Calculated properties

## NiAuPd3Ag (P-6m2)
PBEsol+SOC results
calculated E_gap: 0.00 eV

## Mg2Hg2SSe3 (R3m)
hybrid DFT (HSE06) results
enthalpy of formation: -0.85 eV atom⁻¹

## Pb4MnSe2Te3 (I4mm), +2.4% biaxial strain in the (001) plane, other dimensions held
hybrid DFT (HSE06) results
remark: not the ground state
average nearest-neighbor distance: 2.958 angstrom
min. Mn–1NN distance: 2.627 angstrom
distance from manganese to the furthest atom in its first coordination sphere: 3.230 angstrom

## V6MnCo (Cmmm), -0.75% biaxial strain in the (010) plane
hybrid DFT (HSE06) results
N(E) within ~0.4 eV of EF: 0.628 states/eV per atom
elastic strain energy: 2.186 meV atom⁻¹
average in-plane stress (tensile positive): -3.856 GPa